Q: What does HSE06 give for a pair made of substitutional S on the O site and a Cu interstitial in baddeleyite-type HfO₂ (charge 0, spin 1/2, on the O site with 3 Hf at a mean 2.08 Å, about C1 symmetry, nucleus: O with 4 Hf at 2.14 to 2.28 Å, 3.01 Å from the atom with the most spin) (remark: this charge is never the stable one)?
A: The smallest-magnitude principal value of the ¹⁷O hyperfine tensor is -7.26 MHz, the ¹⁷O A-tensor eigenvalue of intermediate magnitude is -7.45 MHz, the oxygen-17 hyperfine interaction tensor eigenvalue farthest from zero is -29.1 MHz and the A_iso^core(¹⁷O) is 5.39 MHz.

Task: estimate the HSE06 result for substitutional Mo on the Zr site in baddeleyite (ZrO₂) (charge +1, spin 1/2, about C1 symmetry, nucleus: O with 1 Mo at 1.93 Å and 2 Zr at 2.15 to 2.24 Å, 1.93 Å from the atom with the most spin).
Answer: smallest-magnitude principal value of the ¹⁷O hyperfine tensor 5.74 MHz, ¹⁷O A-tensor eigenvalue of intermediate magnitude 8.15 MHz, oxygen-17 hyperfine interaction tensor eigenvalue farthest from zero -12.8 MHz and A_iso^core(¹⁷O) 2.32 MHz

Task: estimate the HSE06 result for substitutional Pd on the Al site in α-Al₂O₃ (R3̄c) (charge -1, spin 1, about C3 symmetry, nucleus: O with 4 Al at 1.85 to 1.99 Å, 4.77 Å from the atom with the most spin, mean of 3 alike).
Answer: smallest-magnitude principal value of the ¹⁷O hyperfine tensor -0.78 MHz, ¹⁷O A-tensor eigenvalue of intermediate magnitude -0.79 MHz, oxygen-17 hyperfine interaction tensor eigenvalue farthest from zero -2.18 MHz and A_iso^core(¹⁷O) 0.29 MHz

Task: estimate the HSE06 result for substitutional S on the O site in HfZrO₄ (Pc) (polar orthorhombic phase, Hf and Zr in alternate (001) planes, charge -1, spin 1/2, on the O site with 1 Hf and 2 Zr at a mean 2.11 Å, about C1 symmetry, nucleus: O with 2 Zr at 2.01 to 2.28 Å and 1 Hf at 2.07 Å, 2.28 Å from the atom with the most spin).
Answer: smallest-magnitude principal value of the ¹⁷O hyperfine tensor -2.00 MHz, ¹⁷O A-tensor eigenvalue of intermediate magnitude -2.89 MHz, oxygen-17 hyperfine interaction tensor eigenvalue farthest from zero -9.16 MHz and A_iso^core(¹⁷O) 0.65 MHz

Task: estimate the HSE06 result for a pair made of substitutional Be on the Ga site and substitutional Ca on the Ga site in β-Ga₂O₃ (C2/m) (charge -1, spin 1/2, on the Ga site with 4 O at a mean 1.84 Å and the Ga site with 6 O at a mean 2.00 Å, about C1 symmetry, nucleus: O with 1 Be at 1.73 Å, 1 Ga at 2.06 Å and 1 Ca at 2.33 Å, with the most spin).
Answer: smallest-magnitude principal value of the ¹⁷O hyperfine tensor 77.5 MHz, ¹⁷O A-tensor eigenvalue of intermediate magnitude 80.2 MHz, oxygen-17 hyperfine interaction tensor eigenvalue farthest from zero -301 MHz and A_iso^core(¹⁷O) 107 MHz

Task: estimate the HSE06 result for Ga on Ge's site next to Si on Ge's site in rutile GeO2 (P42/mnm) (charge +1, spin 1, about Cs symmetry, nucleus: O with 2 Ge at 1.86 to 1.87 Å and 1 Ga at 1.93 Å, 2.7 Å from the atom with the most spin, mean of 2 alike).
Answer: smallest-magnitude principal value of the ¹⁷O hyperfine tensor -0.01 MHz, ¹⁷O A-tensor eigenvalue of intermediate magnitude 1.69 MHz, oxygen-17 hyperfine interaction tensor eigenvalue farthest from zero -6.00 MHz and A_iso^core(¹⁷O) 2.22 MHz

Task: estimate the HSE06 result for a pair made of substitutional Sc on the Mg site and substitutional Ti on the Mg site in rock salt MgO (charge +1, spin 1, about C2v symmetry, nucleus: O with 4 Mg at 2.07 to 2.16 Å, 1 Sc at 2.11 Å and 1 Ti at 2.15 Å, 2.15 Å from the atom with the most spin, mean of 2 alike).
Answer: smallest-magnitude principal value of the ¹⁷O hyperfine tensor -0.02 MHz, ¹⁷O A-tensor eigenvalue of intermediate magnitude 1.10 MHz, oxygen-17 hyperfine interaction tensor eigenvalue farthest from zero 5.67 MHz and A_iso^core(¹⁷O) 0.81 MHz

Task: estimate the HSE06 result for a pair made of substitutional Ga on the Ti site and substitutional Ga on the Ti site in rutile (TiO₂) (charge -1, spin 1/2, about C2 symmetry, nucleus: O with 3 Ti at 1.94 to 2.00 Å, 2.74 Å from the atom with the most spin, mean of 4 alike) (remark: this charge is never the stable one).
Answer: smallest-magnitude principal value of the ¹⁷O hyperfine tensor 0.28 MHz, ¹⁷O A-tensor eigenvalue of intermediate magnitude 0.36 MHz, oxygen-17 hyperfine interaction tensor eigenvalue farthest from zero -9.90 MHz and A_iso^core(¹⁷O) 2.69 MHz